{"compound": "rutile GeO2", "space_group": "P42/mnm", "system": "Cd on Ge's site, charge 0, spin 1, about D2h symmetry, nucleus: Ge with 6 O at 1.84 to 1.93 Å, 2.94 Å from the atom with the most spin, mean of 2 alike", "method": "DD-PBE0 on HSE06 geometries", "nuclear quadrupole coupling constant C_Q of ⁷³Ge [MHz]": -27.0, "Voronoi atomic spin population ρ [electrons]": -0.004}
{"compound": "hexagonal lanthanum sesquioxide", "space_group": "P-3m1", "system": "F_O-Ge_La pair, charge -1, spin 1/2, on the O site with 4 La at a mean 2.39 Å, about C1 symmetry, nucleus: Ge with 2 O at 1.93 to 1.99 Å and 1 La at 3.24 Å, part of the defect and with the most spin", "method": "DD-PBE0 on HSE06 geometries", "remark": "this charge is never the stable one; the sign means little, as η is near 1", "nuclear quadrupole coupling constant C_Q of ⁷³Ge [MHz]": 48.6}
{"compound": "monoclinic ZrO2", "space_group": "P21/c", "system": "C on O's site next to Ge on Zr's site, charge +1, spin 1/2, on the O site with 4 Zr at a mean 2.21 Å, about C1 symmetry, nucleus: Ge with 3 O at 1.78 to 1.81 Å and 1 C at 1.90 Å, part of the defect, 1.9 Å from the atom with the most spin", "method": "r²SCAN on HSE06 geometries", "remark": "this charge is never the stable one", "nuclear quadrupole coupling constant C_Q of ⁷³Ge [MHz]": 76.4, "Voronoi atomic spin population ρ [electrons]": 0.010}
{"compound": "gallium mononitride", "system": "Ge_Ga-Li_Ga pair, charge +1, spin 1, about C1 symmetry, nucleus: Ge with 4 N at 1.83 to 1.90 Å, part of the defect, 3.87 Å from the atom with the most spin", "method": "HSE06", "nuclear quadrupole coupling constant C_Q of ⁷³Ge [MHz]": 21.8, "EFG asymmetry parameter η": 0.39, "Voronoi atomic spin population ρ [electrons]": 0.000}
{"compound": "aluminium nitride", "system": "B_Al-Ge_Al pair, charge 0, spin 1/2, about C1 symmetry, nucleus: Ge with 4 N at 1.95 to 2.08 Å, part of the defect and with the most spin", "method": "DD-PBE0 on HSE06 geometries", "remark": "this charge is never the stable one", "nuclear quadrupole coupling constant C_Q of ⁷³Ge [MHz]": 26.6, "Voronoi atomic spin population ρ [electrons]": 0.289}
{"compound": "α-quartz silicon(IV) oxide", "system": "Ge_Si-K_i pair, charge 0, spin 1/2, about C1 symmetry, nucleus: Ge with 4 O at 1.83 to 1.90 Å, part of the defect and with the most spin", "method": "r²SCAN on HSE06 geometries", "remark": "this charge is never the stable one", "nuclear quadrupole coupling constant C_Q of ⁷³Ge [MHz]": -39.8, "Voronoi atomic spin population ρ [electrons]": 0.493}